Calculated properties

1. In3La [Pm-3m]: PET-OMAD-S (machine-learned potential) average volume per atom 26.0 Å³/atom